trigonal ZnSeF6 (P-31c) / r2SCAN+rVV10 / ρ 3.88 g cm⁻³ / energy relative to the most stable decomposition products 13 meV atom⁻¹ / atomisation energy per atom 3.33 eV/atom
cubic Co7Al (Im-3m) / r²SCAN / total magnetic moment per atom 1.61 μ_B/atom
rhombohedral Cu2FeSc3O7 (R3m) / r2SCAN+U / shear modulus μ 52 GPa / Young's modulus E 142 GPa
Au2Ga2SiO4 (R-3) / r²SCAN / enthalpy of formation -1.59 eV/atom